Crystal; Space group; Theory; Remark; Formation energy [eV per atom]
Sc3AlO6; Cm; PW91; doubtful: it includes the strain energy of another functional's geometry; -3.37